DFT results

RuCo4Si10 (space group No. 71), (001)-plane biaxial strain: +0.75% by GGA-PBE -> DOS near E_F (about ±0.4 eV) 0.424 states/eV per atom, strain energy E_s 1.052 meV atom⁻¹, mean in-plane stress σ_∥ (positive = tensile) 1.560 GPa
Ba2ZrRuO6 (space group No. 65), with the lattice vectors of Ba2TiRuO6 by r2SCAN meta-GGA (remark: doubtful) -> highest spin moment of any atom 1.421 Bohr magnetons
WS2, two-dimensional crystal, in-plane uniaxial ε = +3.2%, ⊥ shortest lattice translation by GFN1-xTB (tight binding) (remark: without LO-TO splitting) -> highest phonon wavenumber at q = 0 (without LO–TO splitting) 442 cm^-1
TlBiSeTe (space group No. 160), (0001) biaxial strain, ε_∥ = -3%, ε_⊥ = 0 by GGA-PBEsol -> strain energy E_s 17.50 meV atom⁻¹, mean in-plane stress σ_∥ (positive = tensile) -3.151 GPa
ScSbSeTe2 (space group No. 11), (001)-plane biaxial strain: -3% by HSE06 hybrid DFT -> theoretical energy gap 1.31 eV
MoRhCo2 (space group P3m1) by GGA-PBE -> DOS near E_F (about ±0.2 eV) 1.122 states/eV per atom, mean Fermi speed 3.113 10⁵ m/s, spin polarization P close to the Fermi level -24.38 %, highest spin moment of any atom 1.819 Bohr magnetons
Mg3ZnO4 (space group Cmmm) by GGA-PBEsol -> theoretical energy gap 3.03 eV
ZrNb3Si4 (space group No. 6) by PET-MAD-S 1.6 (machine-learned potential) -> bulk elastic modulus 176 GPa
alpha-Si3N4 by DFT-LDA -> hole effective mass (harmonic mean over directions) 1.411 m_0
PbZnSe2 (space group No. 166) by PET-MAD-S 1.6 (machine-learned potential) (remark: without LO-TO splitting) -> highest phonon wavenumber at q = 0 (without LO–TO splitting) 171 cm^-1
GaAlAsSb (space group No. 25) by optB88-vdW -> lowest ω_opt(Γ) (< 0 if imaginary) 81.72 cm^-1
InGaAlP3 (space group No. 44) by PET-OMat-S (machine-learned potential) -> arithmetic mean of the Voigt and Reuss shear moduli 40.69 GPa, Young's modulus (Voigt–Reuss–Hill average) 102.7 GPa, Poisson's ratio ν_H in the Hill approximation 0.262, hardness (Vickers, empirical estimate) 6.145 GPa, longitudinal wave velocity of the polycrystalline aggregate 5.813 km s⁻¹, polycrystalline transverse sound velocity 3.303 km s⁻¹
CdPbSeTe (space group P3m1) by PET-MAD-S 1.6 (machine-learned potential) -> C11 41.10 GPa, C12 29.49 GPa, C13 32.51 GPa, C33 36.73 GPa, C44 -2.25 GPa
In3ScAl2N6 (space group No. 8) by GGA-PBE -> theoretical energy gap 1.12 eV
Al3P2As (space group No. 156), [11-20]–[1-100] shear strain: +3.38% by DFT-LDA -> hole effective mass (harmonic mean over directions) 0.320 m_0, strain energy E_s 3.804 meV atom⁻¹, τ 1.738 GPa
Ge2TeSe (space group No. 26), (001)-plane biaxial strain: +2.4% by rVV10 -> lowest ω_opt(Γ) (< 0 if imaginary) 17.82 cm^-1
HfTiSe4 (space group No. 115) by r²SCAN+SOC -> theoretical E_g^dir 0.262 eV
HgZn3S4 (space group P3m1), +1.5% biaxial strain in the (0001) plane by PET-OMat-S (machine-learned potential) -> cell volume per atom 22.2 Å^3/atom
TaNb3Te8 (space group No. 10) by PBE+D3(BJ) -> mean Te-site bond distance (CN = 3) 2.790 Å
theta-CuGa2, (001)-plane biaxial strain: -0.75% by GGA-PBEsol -> cell parameter a 2.788 Å, cell length c 5.752 Å, crystal density 7.540 g/cm³, mean nearest-neighbour distance 2.505 Å, distance from gallium to the closest atom in its first coordination shell 2.477 Å, longest Ga bond length in the first coordination shell 2.788 Å; vs measured: unstrained CuGa2 (tetragonal, P4/mmm): a = 2.83, c = 5.84 Å (3-atom cell)
CdSnO2 (space group No. 11) by PBE+D3(BJ) -> cell volume per atom 17.2 Å^3/atom
ScGa2AlO6 (space group No. 8), (001) biaxial strain, ε_∥ = +4.5%, ε_⊥ = 0 by DFT-LDA -> mean in-plane stress σ_∥ (positive = tensile) 15.71 GPa
ErTlSe2 (space group No. 166) by GGA-PBEsol -> DOS near E_F (about ±0.2 eV) 0.948 states/eV per atom, mean Fermi speed 0.907 10⁵ m/s, spin polarization P close to the Fermi level -75.19 %, highest spin moment of any atom 2.660 Bohr magnetons
KCuH2O2 (space group C2) by GGA-PBEsol -> cell parameter a 7.234 Å, cell length c 3.973 Å, crystal density 2.748 g/cm³, mean nearest-neighbour distance 1.401 Å, angle β between the conventional lattice vectors a and c 107.6 deg